| Compound | Space group | Case | Functional | Remark | Result |
|---|---|---|---|---|---|
| bare β-Si3N4(0001) | - | reaction Ti(NMe2)3* → Ti(NMe2)2* + NMe2* (further dissociation; following Ti(NMe2)4 → Ti(NMe2)3* + NMe2*; the grafted Ti is bonded to three N of the surface), simulation box cross-sectional area: 1.50 nm2 | HSE06-D3(BJ)//r2SCAN+rVV10 | the saddle may be that of another motion | computed energy gap of the thin slab including surface states at the reaction's saddle point 2.08 eV |
| cubic TiSrO3 | - | point defect Au_i | r²SCAN | - | shortest Au–O bond length, q = +1 2.01 Å |
| rutile TiO2 | No. 136 | F_O-F_O associate, charge +1, spin 1/2, about C1 symmetry, nucleus: O with 3 Ti at 1.90 to 2.03 Å, 2.03 Å from the atom with the most spin | HSE06 | this charge is never the stable one | PAW-sphere p spin population of the atom -0.008 electrons |
| BAs | No. 216 | B-site Au in the core of the 90° B-core Shockley partial, Burgers vector 1/6⟨112⟩, line along ⟨110⟩, glide plane (111), core structure: glide set, with the double-period reconstruction, one defect per 13.5 Å of line | HSE06 on r2SCAN geometries | not checked against measurements | ground-state charge of the core-segregated defect with EF at the middle of the band gap 0.00 e; most stable charge state in the bulk with the Fermi level at mid-gap -1 e; charge transition level ε(+1/0) at the dislocation core, relative to the bulk VBM 0.59 eV; (+1/0) transition level above the bulk valence band maximum for the defect in bulk material 0.21 eV; (0/-1) transition level above the bulk valence band maximum for the defect in bulk material 0.70 eV; (-1/-2) transition level above the bulk valence band maximum for the defect in bulk material 1.36 eV |
| gaseous TiCl3(OAc) | - | name: (acetato)trichlorotitanium | G0W0@ωB97X-D3(BJ)//ωB97X-D3(BJ) | not checked against measurements | IE of occupied level 7, numbered from the top with degenerate levels merged 12.9 eV; IE of occupied level 8, numbered from the top with degenerate levels merged 13.1 eV; IE of occupied level 9, numbered from the top with degenerate levels merged 13.3 eV; IE of occupied level 10, numbered from the top with degenerate levels merged 13.7 eV; IE of occupied level 11, numbered from the top with degenerate levels merged 15.0 eV; IE of occupied level 12, numbered from the top with degenerate levels merged 15.5 eV |
| transition structure for formation of Mo(CH3)3F3 and Al(CH3)2F via gas-phase ligand exchange of Mo(CH3)2F4 with Al(CH3)3 | - | along the singlet reaction coordinate | ωB97X-D3(BJ) | - | breaking Mo–F bond length 2.01 Å; Mayer bond order of the breaking Mo–F bond 0.48; breaking Al–C bond length 2.02 Å; Mayer bond order of the breaking Al–C bond 0.85; Mo···C separation in the nascent bond 3.14 Å; Mo–C Mayer bond order (forming bond) 0.23 |
| α-Al2O3 | R-3c | As on Al's site, net spin 1 μB at charge +1 and 0 μB at charge 0 | HISS + one-dimensional multiphonon theory with HSE06 coupling | one charge is never the lowest (negative U); such values missed their lab check badly, and real capture can be far faster | direct NMP hole capture cross section, 300 K, charge state 0 6e-23 cm² |
| RuAl | Pm-3m | Hf migration by the vacancy mechanism, on Al's site, paired with a vacancy of Al | optB86b-vdW on r2SCAN geometries | not checked against measurements; a structure wasn't relaxed in its final electronic state; the vacancy wasn't relaxed in its final electronic state; in the lowest pair an atom of Ru has filled the Al vacancy and left its own site empty | vacancy–solute binding energy, positive for attraction 0.05 eV |
| decomposition of surface-bound CH3C(CH3)O to surface-bound CH3C(CH2)O and hydrogen adatom on W(110) | - | - | RPBE//rev-vdW-DF2 | not checked against measurements | ΔrE for separately adsorbed species -0.65 eV |
| polar orthorhombic (Pca21) HfO2 with Ti on 12.5% of the cation sites | - | (111) film, -2% biaxial strain, one Hf28Ti4O64 SQS, lowest-barrier unconstrained switching path found, 32 f.u. | PBEsol | not checked against measurements | barrier height for polarization switching 20.4 meV per formula unit |
| clean β-Ga2O3(010) slab | - | ordered monolayer of the phosphonic acid C6H7O3P (R-PO(OH)2 → RPO3H* + H*, R = phenyl, H* on a surface anion), areal density 2.91 nm⁻², 2-molecule supercell | BEEF-vdW on rev-vdW-DF2 geometries | not checked against measurements; the uncoated surface has a lower, rebuilt form; protons moved, so the layer isn't quite the equation's product; includes a rearrangement of the surface | SAM formation energy per molecule vs the unfunctionalized surface and gas-phase precursor (negative if exothermic) -3.39 eV |
| Cu(100) (clean surface) | - | reacted GeH4 (split into GeH3 (on Cu) and H (on Cu)), surface coverage 0.99 nm⁻² | r2SCAN on r2SCAN+rVV10 geometries | other products may be lower | work function after adsorption 4.46 eV |
| Ge(100)-(2×1), with one H on each dimer atom | - | etch step (*Ge)GeF3 + F(g) → *Ge• + GeF4(g) (F• breaking the last Ge-Ge back bond; once the site has reacted with 2 HF), 1.28 nm² cell | r2SCAN+rVV10 | this method missed its lab check on barriers; a barrierless path may exist; its electronic state is in doubt; semilocal DFT tends to lower or remove radicals' barriers | reaction barrier with respect to the path's starting point 0.36 eV; energy of the TS referenced to the separated reactants -2.86 eV; reverse barrier height referenced to the adsorbed products 0.10 eV; overall barrier height with desorption, max(Ej − Ei) for state j after state i 0.65 eV |
| H:Si0.5Ge0.5(100)-2×1 with one terminal H on each of the two atoms of every dimer | - | recoil ejection of GeH from the surface, kick 50° from the outward normal at a random open azimuth to the group GeH as a whole, which has 2 Ge-Ge and 1 Ge-Si bonds to the surface and whose Ge lies 1.45 Å below the highest atom, 1.22 nm² cell at 0 K | r²SCAN | not checked against measurements | neutral GeH removal energy at frozen geometry 6.03 eV |
| a single Na adatom on bare θ-TaN(0001), ending in Ta | - | - | RPBE | the same calculation in r2SCAN+rVV10 missed its lab check on barriers | lowest-barrier direction's hop activation energy 0.023 eV |
| reaction Al(C2H5)2(acac)* → Al(C2H5)(acac)* + C2H5* on Al-terminated NiAl(100) | - | acac: acetylacetonate | RPBE//rev-vdW-DF2 | this method puts whole depositions too far uphill | ΔrE for separately adsorbed species -0.75 eV |